We ran DFT (r2SCAN) on Ir19Y5Si12 (No. 189) and found that its yttrium 4d density of states at the Fermi energy per eV per yttrium atom is 0.32, its iridium 5d density of states at the Fermi energy per eV per iridium atom is 0.23 and its silicon 3p density of states at the Fermi energy per eV per silicon atom is 0.15. We ran r2SCAN+rVV10 on PdAsTe4 (No. 10) and found that its palladium 4d density of states at the Fermi energy per eV per palladium atom is 0.24, its arsenic 4s density of states at the Fermi energy per eV per arsenic atom is 0.14, its arsenic 4p density of states at the Fermi energy per eV per arsenic atom is 0.093, its tellurium 5s density of states at the Fermi energy per eV per tellurium atom is 0.016 and its tellurium 5p density of states at the Fermi energy per eV per tellurium atom is 0.63. We ran DFT (r2SCAN) on ordered Ag7In0.5Al0.5 (No. 38) and found that its silver 4d density of states at the Fermi energy per eV per silver atom is 0.042, its indium 5s density of states at the Fermi energy per eV per indium atom is 0.12, its indium 5p density of states at the Fermi energy per eV per indium atom is 0.40 and its aluminum 3p density of states at the Fermi energy per eV per aluminum atom is 0.44. When AgRu2La3 (No. 123) is calculated with DFT (r2SCAN), the lanthanum 5d density of states at the Fermi energy per eV per lanthanum atom is 0.34, the lanthanum 4f density of states at the Fermi energy per eV per lanthanum atom is 0.044, the ruthenium 4d density of states at the Fermi energy per eV per ruthenium atom is 0.37 and the silver 4d density of states at the Fermi energy per eV per silver atom is 0.019. When HfZr5Ti2 (Immm) is calculated with DFT (r2SCAN), the hafnium 5d density of states at the Fermi energy per eV per hafnium atom is 1.20, the zirconium 4d density of states at the Fermi energy per eV per zirconium atom is 0.82 and the titanium 3d density of states at the Fermi energy per eV per titanium atom is 1.09. We ran DFT (r2SCAN) on CuFe5 (No. 65) and found that its iron 3d density of states at the Fermi energy per eV per iron atom is 0.76 and its copper 3d density of states at the Fermi energy per eV per copper atom is 0.33. We ran DFT (r2SCAN) on Ga2Ag4Ca3 (No. 12) and found that its calcium 3d density of states at the Fermi energy per eV per calcium atom is 0.39, its silver 4d density of states at the Fermi energy per eV per silver atom is 0.044, its gallium 4s density of states at the Fermi energy per eV per gallium atom is 0.040 and its gallium 4p density of states at the Fermi energy per eV per gallium atom is 0.82. When ZrPaFrTe5 (No. 51) is calculated with r2SCAN+rVV10, the protactinium 6d density of states at the Fermi energy per eV per protactinium atom is 0.056, the protactinium 5f density of states at the Fermi energy per eV per protactinium atom is 0.77, the zirconium 4d density of states at the Fermi energy per eV per zirconium atom is 0.22, the tellurium 5s density of states at the Fermi energy per eV per tellurium atom is 0.004 and the tellurium 5p density of states at the Fermi energy per eV per tellurium atom is 0.082. We ran DFT (r2SCAN) on Cu3Mg2Ca2 (No. 12) and found that its calcium 3d density of states at the Fermi energy per eV per calcium atom is 0.57 and its copper 3d density of states at the Fermi energy per eV per copper atom is 0.062. When Sc12InAl3 (P4/mmm) is calculated with DFT (r2SCAN), the scandium 3d density of states at the Fermi energy per eV per scandium atom is 0.79, the indium 5s density of states at the Fermi energy per eV per indium atom is 0.003, the indium 5p density of states at the Fermi energy per eV per indium atom is 0.16 and the aluminum 3p density of states at the Fermi energy per eV per aluminum atom is 0.17. When Pd2Ta3 (No. 139) is calculated with DFT (r2SCAN), the tantalum 5d density of states at the Fermi energy per eV per tantalum atom is 0.74 and the palladium 4d density of states at the Fermi energy per eV per palladium atom is 0.22. We ran DFT (r2SCAN) on Ti5MnSn3 (P63/mcm) and found that its titanium 3d density of states at the Fermi energy per eV per titanium atom is 1.14, its manganese 3d density of states at the Fermi energy per eV per manganese atom is 0.68, its tin 5s density of states at the Fermi energy per eV per tin atom is 0.009 and its tin 5p density of states at the Fermi energy per eV per tin atom is 0.16.